Calculated properties

TaNi2Ru (space group Ama2) was studied in DFT-r2SCAN, where its net moment equals 0.00 μB/atom.
Cu2BeSiTe4 (space group Pc) was studied in DFT-HSE06, where its net moment equals 0.00 μB/atom.
wurtzite AlP (space group P63mc) was studied in r²SCAN+rVV10, where its density equals 2.35 g/cm³, its energy above competing phases equals -556 meV/atom and its cohesive energy equals 4.37 eV/atom. Measurements on AlP (F-43m) find a cohesive energy of 193 kcal/mol. Measurements on AlP (zincblende, F-43m) find a density of 2.42 g/cm³ (298 K).
Within DFT-HSE06, Pb15Zr16O45(TeO3) (space group C2) is found to have a computed band gap of 2.13 eV.
Sc4InN5 (space group R-3m) was studied in DFT-HSE06, where its computed band gap equals 1.48 eV.
ZnCr4TeS7 (space group R3m) was studied in DFT-r2SCAN, where its largest atomic moment equals 2.65 μB, its magnetisation equals 0.47 T, its size of the spin polarisation at Fermi level equals 68 % and its lead of parallel spins over the best other order equals 38 meV per magnetic atom.
Within DFT-r2SCAN, V8O7 (space group Fm-3m) (spin-unpolarized) is found to have a volume of 9.2 Å³/atom.
A neutral N vacancy in Li6ThZr2N6 (space group P-31m) was studied in DFT-r2SCAN, where its change of the net moment by a vacancy equals 1 μB.
Within r²SCAN+rVV10, the (101) face of Sc5O7 (space group C2/m) is found to have a surface energy of 1.50 J/m2.
Mg7V8O15 (space group Immm) was studied in DFT-r2SCAN, where its net moment equals 0.00 μB/atom.
A neutral indium vacancy defect (VIn) in ScRh2In (space group Fm-3m) was studied in DFT-r2SCAN, where its change of the net moment by a vacancy equals 0.00 μB.
Within DFT-r2SCAN, BaBiO3 (space group P-1) is found to have an energy of formation of -1.95 eV/atom.
Ti4Ag4C3 (space group R-3m) was studied in DFT-r2SCAN, where its energy of formation equals -0.57 eV/atom.
Rb2AgVSe4 (space group Fddd) was studied in DFT-r2SCAN, where its electronic permittivity by r2SCAN equals 4.99.
A single oxygen impurity atom in Sc4TiTaC5 (space group C2) was studied in DFT-r2SCAN, where its heat of solution of O on C's site equals -7.22 eV, its heat of solution of O on C's site at saturation equals -0.37 eV and its change of volume by one atom of O on C's site equals -5.1 Å³.
The (130) face of Sc4Hf3ZrFe16 (space group Cmm2) was studied in DFT-r2SCAN, where its surface energy equals 2.48 J/m2.